{"compound": "AuCs3CN2", "space_group": "No. 47", "method": "HSE06", "computed band gap [eV]": 2.55}